DFT results

amorphous Zr60Bi40 oxide / r²SCAN+rVV10 (remark: a learned potential made the glass) / mean Born charge (Bi) 4.12 e / mean Born charge (O) -2.64 e / mean Born charge (Zr) 5.18 e
non-crystalline Zr₀.₆₄Y₀.₃₆O₁.₃₂N₀.₃₃ / r²SCAN+rVV10 (remark: a learned potential made the glass) / mean Born charge (N) -3.21 e / mean Born charge (O) -2.62 e / mean Born charge (Y) 3.88 e / mean Born charge (Zr) 4.89 e
amorphous La77Lu23 oxide / r²SCAN+rVV10 (remark: a learned potential made the glass) / mean Born charge (La) 4.05 e / mean Born charge (Lu) 3.51 e / mean Born charge (O) -2.61 e
non-crystalline Si₀.₇₆B₀.₂₄O₁.₅₆N₀.₂₁ / r²SCAN+rVV10 (remark: a learned potential made the glass; the cells have voids) / mean Born charge (B) 2.08 e / mean Born charge (N) -1.89 e / mean Born charge (O) -1.62 e / mean Born charge (Si) 3.19 e
amorphous Zn52In29Si19 oxide / r²SCAN+rVV10 (remark: a learned potential made the glass) / mean Born charge (In) 3.20 e / mean Born charge (O) -1.97 e / mean Born charge (Si) 3.19 e / mean Born charge (Zn) 2.10 e
non-crystalline Ge₂₄As₃₇Se₃₉ (at.%) / r²SCAN+rVV10 (remark: a learned potential made the glass) / mean Born charge (As) 0.22 e / mean Born charge (Ge) 2.09 e / mean Born charge (Se) -1.52 e
amorphous Ge31Sb7Te32Se30 / r²SCAN+rVV10 (remark: a learned potential made the glass) / mean Born charge (Ge) 2.25 e / mean Born charge (Sb) 2.63 e / mean Born charge (Se) -1.81 e / mean Born charge (Te) -1.08 e
non-crystalline TiO₂–ZrO₂–Nb₂O₅–SiO₂ (42 mol% TiO₂, 33.1 mol% ZrO₂, 10.5 mol% Nb₂O₅, 14.4 mol% SiO₂) / r²SCAN+rVV10 (remark: a learned potential made the glass) / mean Born charge (Nb) 5.93 e / mean Born charge (O) -2.43 e / mean Born charge (Si) 3.85 e / mean Born charge (Ti) 4.88 e / mean Born charge (Zr) 5.38 e